DFT results

crystal & space group & case & functional & remark & result & experiment \\
\hline
HfCoPdIn & P42/mmc & - & LDA & doubtful & density of states within about 0.4 eV of the Fermi energy 0.698 states/eV per atom; spin polarization near E_F -7.55 %; max. atomic spin moment m_s 0.624 μ_B & - \\
Nb5Cd2 & I4/mmm & on the lattice of Nb5Au2 & r2SCAN & - & density of states within about 0.2 eV of the Fermi energy 0.743 states/eV per atom & - \\
CoPd2 & C2/m & ferromagnetic & HSE12s & - & calculated band gap 0.00 eV & - \\
BST 50/50 (BaSrTi2O6) & Pmm2 & - & PBEsol & without LO-TO splitting & highest phonon wavenumber at q = 0 (without LO–TO splitting) 768 cm^-1 & - \\
TaSbO5 & Pmc2_1 & - & PBEsol & - & Voigt–Reuss–Hill shear modulus 60.48 GPa; Young's modulus E in the Hill approximation 164.3 GPa; isotropic Poisson ratio (VRH) 0.358; polycrystalline longitudinal sound velocity 6.447 km/s; polycrystalline shear wave velocity 3.032 km/s & - \\
bismuth monotelluride (BiTe) & Fm-3m & (001) in-plane biaxial strain of -0.75% & r2SCAN & - & crystal density 8.368 g cm⁻³; nearest-neighbor distance averaged over all atoms 3.210 Å; shortest bond length from Te to its first coordination sphere 3.210 Å; maximum first-shell Te–neighbour separation r_max 3.241 Å; perpendicular strain ε_⊥ along the (001) normal 0.208 % & unstrained BiTe (tsumoite, P-3m1): density 8.23 g/cm³ \\
Hf6RhIn2 & P-62m & - & SevenNet-0 (machine-learned potential) & - & elastic stiffness c44 25.13 GPa; isotropic Poisson ratio (VRH) 0.429; polycrystalline longitudinal sound velocity 3.171 km/s; polycrystalline shear wave velocity 1.118 km/s; Debye temperature (elastic) 136.2 K & - \\
Ba2SrAg3In9 & Fmm2 & - & rev-vdW-DF2 & doubtful: it includes the strain energy of another functional's geometry & formation energy from the elements -0.36 eV atom⁻¹ & - \\
SnS3 & P4/nmm & - & r²SCAN-L & - & calculated band gap 0.00 eV & - \\
TlCu2InCl6 & R-3 & ε_[11-20] = -0.75%, uniaxial & HSE06 & - & calculated band gap 2.90 eV & - \\
LuScC3N6 & R3 & - & PBEsol & - & median ħω of optical transitions 5.991 eV & - \\
Ti2FeN & P63/mmc & - & PET-OMat-S (machine-learned potential) & - & compression modulus 144 GPa & - \\